DFT results

Formula & Symmetry & System & Functional & Remark & Result \\
\hline
L21 ScNi$_{2}$Sn & - & DFT-r2SCAN optimised crystal structure & r²SCAN + SOC + Boltzmann transport with a constant relaxation time & the same calculation in r2SCAN missed its lab check on Hall coefficients for a constant mean free path & ordinary weak-field Hall coefficient at 295 K (negative if electron-like) 3.46 ×10⁻¹⁰ m³/C \\
hexagonal zirconium monophosphide & - & DFT-r2SCAN optimised crystal structure & PBEsol + Boltzmann transport with a constant relaxation time & the same calculation in r2SCAN missed its lab check on Hall coefficients for a constant mean free path & ordinary weak-field Hall coefficient at 295 K (negative if electron-like) (field along a) -15.3 ×10⁻¹⁰ m³/C; ordinary weak-field Hall coefficient at 295 K (negative if electron-like) (field along c) -6.93 ×10⁻¹⁰ m³/C; ordinary weak-field Hall coefficient at 295 K (negative if electron-like) (averaged over directions) -12.5 ×10⁻¹⁰ m³/C \\
V$_{5}$SiB$_{2}$ T2 phase & - & DFT-r2SCAN optimised crystal structure & PBEsol + Boltzmann transport with a constant relaxation time & the same calculation in r2SCAN missed its lab check on Hall coefficients for a constant mean free path & ordinary weak-field Hall coefficient at 295 K (negative if electron-like) (field along a) 3.88 ×10⁻¹⁰ m³/C; ordinary weak-field Hall coefficient at 295 K (negative if electron-like) (field along c) 6.84 ×10⁻¹⁰ m³/C; ordinary weak-field Hall coefficient at 295 K (negative if electron-like) (averaged over directions) 4.87 ×10⁻¹⁰ m³/C \\
Y$_{5}$S$_{7}$ & C2/m & structure optimized with r2SCAN, axes chosen so that a > c > b & HSE06 + Boltzmann transport with a constant mean free path & the same calculation in r2SCAN missed its lab check; a component's sign depends on the scattering that is assumed; so anisotropic that a polycrystal's value can lie far from the mean & ordinary weak-field Hall coefficient at 295 K (negative if electron-like) (averaged over directions) -5.00 ×10⁻¹⁰ m³/C \\
BaPd & Cmcm & structure optimized with r2SCAN, axes chosen so that b > c > a & HSE06 + Boltzmann transport with a constant relaxation time & the same calculation in r2SCAN missed its lab check on Hall coefficients for a constant mean free path; this method found a gap on its coarse mesh, which may be false; the mean Hall coefficient's sign depends on the scattering that is assumed; so anisotropic that a polycrystal's value can lie far from the mean & ordinary weak-field Hall coefficient at 295 K (negative if electron-like) (field along a) 44.3 ×10⁻¹⁰ m³/C; ordinary weak-field Hall coefficient at 295 K (negative if electron-like) (field along b) 11.3 ×10⁻¹⁰ m³/C; ordinary weak-field Hall coefficient at 295 K (negative if electron-like) (field along c) -121 ×10⁻¹⁰ m³/C; ordinary weak-field Hall coefficient at 295 K (negative if electron-like) (averaged over directions) -22.0 ×10⁻¹⁰ m³/C \\
Sc$_{3}$Cu$_{4}$Ge$_{4}$ & Immm & r2SCAN-optimized geometry with lattice parameters a < b < c & HSE06 + Boltzmann transport with a constant relaxation time & the same calculation in r2SCAN missed its lab check on Hall coefficients for a constant mean free path; a component's sign depends on the scattering that is assumed; so anisotropic that a polycrystal's value can lie far from the mean & ordinary weak-field Hall coefficient at 295 K (negative if electron-like) (field along a) 5.81 ×10⁻¹⁰ m³/C; ordinary weak-field Hall coefficient at 295 K (negative if electron-like) (field along b) -0.461 ×10⁻¹⁰ m³/C; ordinary weak-field Hall coefficient at 295 K (negative if electron-like) (field along c) 9.97 ×10⁻¹⁰ m³/C; ordinary weak-field Hall coefficient at 295 K (negative if electron-like) (averaged over directions) 5.11 ×10⁻¹⁰ m³/C \\
BaGa$_{4}$ & I4/mmm & DFT-r2SCAN optimised crystal structure & r²SCAN + SOC + Boltzmann transport with a constant mean free path & the same calculation in r2SCAN missed its lab check; the mean Hall coefficient's sign depends on the scattering that is assumed & ordinary weak-field Hall coefficient at 295 K (negative if electron-like) (field along a) -0.671 ×10⁻¹⁰ m³/C; ordinary weak-field Hall coefficient at 295 K (negative if electron-like) (field along c) -3.91 ×10⁻¹⁰ m³/C; ordinary weak-field Hall coefficient at 295 K (negative if electron-like) (averaged over directions) -1.75 ×10⁻¹⁰ m³/C \\
copper disulphide (CuS$_{2}$) & Pnnm & structure optimized with r2SCAN, axes chosen so that b > a > c & r²SCAN + Boltzmann transport with a constant mean free path & this method missed its lab check & ordinary weak-field Hall coefficient at 295 K (negative if electron-like) (field along a) 1.06 ×10⁻¹⁰ m³/C; ordinary weak-field Hall coefficient at 295 K (negative if electron-like) (field along b) 1.76 ×10⁻¹⁰ m³/C; ordinary weak-field Hall coefficient at 295 K (negative if electron-like) (field along c) 2.24 ×10⁻¹⁰ m³/C; ordinary weak-field Hall coefficient at 295 K (negative if electron-like) (averaged over directions) 1.69 ×10⁻¹⁰ m³/C \\
V2GaC & P63/mmc & r2SCAN structure & LAK + Boltzmann transport with a constant relaxation time & the same calculation in r2SCAN missed its lab check on Hall coefficients for a constant mean free path & ordinary weak-field Hall coefficient at 295 K (negative if electron-like) (field along a) -3.28 ×10⁻¹⁰ m³/C; ordinary weak-field Hall coefficient at 295 K (negative if electron-like) (field along c) 0.118 ×10⁻¹⁰ m³/C; ordinary weak-field Hall coefficient at 295 K (negative if electron-like) (averaged over directions) -2.15 ×10⁻¹⁰ m³/C \\
Cu3Au-type Pt$_{3}$In & - & DFT-r2SCAN optimised crystal structure & HSE06 + Boltzmann transport with a constant relaxation time & the same calculation in r2SCAN missed its lab check on Hall coefficients for a constant mean free path & ordinary weak-field Hall coefficient at 295 K (negative if electron-like) 2.71 ×10⁻¹⁰ m³/C \\
OsGe2 & C2/m & r2SCAN structure, axes b < c < a & LAK + Boltzmann transport with a constant relaxation time & the same calculation in r2SCAN missed its lab check on Hall coefficients for a constant mean free path; its Fermi surface is small, so slight doping could change this greatly; it has a gap, or nearly one, in some functional, so may be no metal; a component's sign depends on the scattering that is assumed; so anisotropic that a polycrystal's value can lie far from the mean & ordinary weak-field Hall coefficient at 295 K (negative if electron-like) (averaged over directions) -66.2 ×10⁻¹⁰ m³/C \\
CaGa$_{4}$ & I4/mmm & DFT-r2SCAN optimised crystal structure & r²SCAN + Boltzmann transport with a constant mean free path & this method missed its lab check; so anisotropic that a polycrystal's value can lie far from the mean & ordinary weak-field Hall coefficient at 295 K (negative if electron-like) (field along a) 4.27 ×10⁻¹⁰ m³/C; ordinary weak-field Hall coefficient at 295 K (negative if electron-like) (field along c) 7.91 ×10⁻¹⁰ m³/C; ordinary weak-field Hall coefficient at 295 K (negative if electron-like) (averaged over directions) 5.48 ×10⁻¹⁰ m³/C \\
Mg3Sn & P63/mmc & r2SCAN structure & HSE06 + Boltzmann transport with a constant mean free path & the same calculation in r2SCAN missed its lab check; a component's sign depends on the scattering that is assumed & ordinary weak-field Hall coefficient at 295 K (negative if electron-like) (field along a) -2.52 ×10⁻¹⁰ m³/C; ordinary weak-field Hall coefficient at 295 K (negative if electron-like) (field along c) -0.753 ×10⁻¹⁰ m³/C; ordinary weak-field Hall coefficient at 295 K (negative if electron-like) (averaged over directions) -1.93 ×10⁻¹⁰ m³/C \\
beta-calcium metal & - & DFT-r2SCAN optimised crystal structure & PBEsol + Boltzmann transport with a constant mean free path & the same calculation in r2SCAN missed its lab check; the lattice has imaginary phonons at 295 K in one or more functionals & ordinary weak-field Hall coefficient at 295 K (negative if electron-like) -0.957 ×10⁻¹⁰ m³/C \\
Nb$_{4}$NiSi & P4/mcc & DFT-r2SCAN optimised crystal structure & r²SCAN + Boltzmann transport with a constant relaxation time & this method missed its lab check on Hall coefficients for a constant mean free path; so anisotropic that a polycrystal's value can lie far from the mean & ordinary weak-field Hall coefficient at 295 K (negative if electron-like) (field along a) 2.33 ×10⁻¹⁰ m³/C; ordinary weak-field Hall coefficient at 295 K (negative if electron-like) (field along c) 2.45 ×10⁻¹⁰ m³/C; ordinary weak-field Hall coefficient at 295 K (negative if electron-like) (averaged over directions) 2.37 ×10⁻¹⁰ m³/C \\
RbCu4Se3 & P4/mmm & r2SCAN structure & r²SCAN + Boltzmann transport with a constant mean free path & this method missed its lab check; so anisotropic that a polycrystal's value can lie far from the mean & ordinary weak-field Hall coefficient at 295 K (negative if electron-like) (field along a) 13.9 ×10⁻¹⁰ m³/C; ordinary weak-field Hall coefficient at 295 K (negative if electron-like) (field along c) 7.29 ×10⁻¹⁰ m³/C; ordinary weak-field Hall coefficient at 295 K (negative if electron-like) (averaged over directions) 11.7 ×10⁻¹⁰ m³/C \\
Ta$_{3}$AlC$_{2}$ & P6$_{3}$/mmc & DFT-r2SCAN optimised crystal structure & LAK + Boltzmann transport with a constant relaxation time & the same calculation in r2SCAN missed its lab check on Hall coefficients for a constant mean free path & ordinary weak-field Hall coefficient at 295 K (negative if electron-like) (field along a) 3.29 ×10⁻¹⁰ m³/C; ordinary weak-field Hall coefficient at 295 K (negative if electron-like) (field along c) -59.2 ×10⁻¹⁰ m³/C; ordinary weak-field Hall coefficient at 295 K (negative if electron-like) (averaged over directions) -17.5 ×10⁻¹⁰ m³/C \\
YRuSi & Pnma & r2SCAN cell and atomic positions, with c > a > b & LAK + Boltzmann transport with a constant relaxation time & the same calculation in r2SCAN missed its lab check on Hall coefficients for a constant mean free path; so anisotropic that a polycrystal's value can lie far from the mean & ordinary weak-field Hall coefficient at 295 K (negative if electron-like) (field along a) 0.717 ×10⁻¹⁰ m³/C; ordinary weak-field Hall coefficient at 295 K (negative if electron-like) (field along b) 8.88 ×10⁻¹⁰ m³/C; ordinary weak-field Hall coefficient at 295 K (negative if electron-like) (field along c) 3.59 ×10⁻¹⁰ m³/C; ordinary weak-field Hall coefficient at 295 K (negative if electron-like) (averaged over directions) 4.39 ×10⁻¹⁰ m³/C \\
CaRh$_{3}$B$_{2}$ & P6/mmm & DFT-r2SCAN optimised crystal structure & r²SCAN + SOC + Boltzmann transport with a constant mean free path & the same calculation in r2SCAN missed its lab check; a component's sign depends on the scattering that is assumed & ordinary weak-field Hall coefficient at 295 K (negative if electron-like) (field along a) -0.564 ×10⁻¹⁰ m³/C; ordinary weak-field Hall coefficient at 295 K (negative if electron-like) (field along c) 1.52 ×10⁻¹⁰ m³/C; ordinary weak-field Hall coefficient at 295 K (negative if electron-like) (averaged over directions) 0.129 ×10⁻¹⁰ m³/C \\
I & Immm & r2SCAN structure, axes a < b < c & LAK + Boltzmann transport with a constant mean free path & the same calculation in r2SCAN missed its lab check; without dispersion, so weakly bound layers or chains may lie too far apart; the lattice has imaginary phonons at 295 K in one or more functionals; a component's sign depends on the scattering that is assumed; so anisotropic that a polycrystal's value can lie far from the mean; numerically unsure, as it hardly conducts in one direction & ordinary weak-field Hall coefficient at 295 K (negative if electron-like) (field along a) 13.1 ×10⁻¹⁰ m³/C; ordinary weak-field Hall coefficient at 295 K (negative if electron-like) (field along b) -0.294 ×10⁻¹⁰ m³/C; ordinary weak-field Hall coefficient at 295 K (negative if electron-like) (field along c) 2.42 ×10⁻¹⁰ m³/C; ordinary weak-field Hall coefficient at 295 K (negative if electron-like) (averaged over directions) 5.08 ×10⁻¹⁰ m³/C \\
MAX-phase Ti$_{2}$GeC & - & DFT-r2SCAN optimised crystal structure & r²SCAN + Boltzmann transport with a constant relaxation time & this method missed its lab check on Hall coefficients for a constant mean free path; a component's sign depends on the scattering that is assumed & ordinary weak-field Hall coefficient at 295 K (negative if electron-like) (field along a) -3.77 ×10⁻¹⁰ m³/C; ordinary weak-field Hall coefficient at 295 K (negative if electron-like) (field along c) -1.10 ×10⁻¹⁰ m³/C; ordinary weak-field Hall coefficient at 295 K (negative if electron-like) (averaged over directions) -2.88 ×10⁻¹⁰ m³/C \\
Zr$_{4}$Al$_{3}$ & P6/mmm & - & r²SCAN + Boltzmann transport with electron-phonon scattering & this method missed its lab check on Hall coefficients for a constant mean free path & ordinary weak-field Hall coefficient at 295 K (negative if electron-like) (field along a) 0.542 ×10⁻¹⁰ m³/C; ordinary weak-field Hall coefficient at 295 K (negative if electron-like) (field along c) 7.05 ×10⁻¹⁰ m³/C; ordinary weak-field Hall coefficient at 295 K (negative if electron-like) (averaged over directions) 2.71 ×10⁻¹⁰ m³/C; phonon-limited Hall mobility at 295 K (from the means over directions) 12 cm²/(V s) \\
AlB2-type LuB2 & P6/mmm & r2SCAN structure & PBEsol + Boltzmann transport with a constant relaxation time & the same calculation in r2SCAN missed its lab check on Hall coefficients for a constant mean free path & ordinary weak-field Hall coefficient at 295 K (negative if electron-like) (field along a) 0.741 ×10⁻¹⁰ m³/C; ordinary weak-field Hall coefficient at 295 K (negative if electron-like) (field along c) 0.299 ×10⁻¹⁰ m³/C; ordinary weak-field Hall coefficient at 295 K (negative if electron-like) (averaged over directions) 0.594 ×10⁻¹⁰ m³/C \\
WCoP & Pnma & r2SCAN cell and atomic positions, with c > a > b & LAK + Boltzmann transport with a constant relaxation time & the same calculation in r2SCAN missed its lab check on Hall coefficients for a constant mean free path; the mean Hall coefficient's sign depends on the scattering that is assumed; so anisotropic that a polycrystal's value can lie far from the mean & ordinary weak-field Hall coefficient at 295 K (negative if electron-like) (field along a) 4.83 ×10⁻¹⁰ m³/C; ordinary weak-field Hall coefficient at 295 K (negative if electron-like) (field along b) -2.95 ×10⁻¹⁰ m³/C; ordinary weak-field Hall coefficient at 295 K (negative if electron-like) (field along c) 3.19 ×10⁻¹⁰ m³/C; ordinary weak-field Hall coefficient at 295 K (negative if electron-like) (averaged over directions) 1.69 ×10⁻¹⁰ m³/C \\